Calculations on an O vacancy with 2 N in place of 2 O beside it near the interface of amorphous Al2O3 on amorphous InGaZn4O7 (0.2 Å into the amorphous Al2O3 from interface 1) with TASK (remark: one site in one model; shallow levels aren't counted; a nearby site is lower; a lower state of another sort isn't counted; includes a wider rearrangement of the stack) yield a stable charge with the Fermi level at the VBM of amorphous InGaZn4O7 of 4 e and a stable charge with the Fermi level at the CBM of amorphous InGaZn4O7 of 0.00 e.
Calculations on an O vacancy with added N near the interface of amorphous HfO2 on amorphous InGaZn4O7 (0.2 Å into the amorphous HfO2 from interface 1) with HISS (remark: one site in one model; shallow levels aren't counted; includes a wider rearrangement of the stack) yield a stable charge with the Fermi level at the VBM of amorphous InGaZn4O7 of 3 e and a stable charge with the Fermi level at the CBM of amorphous InGaZn4O7 of -1 e.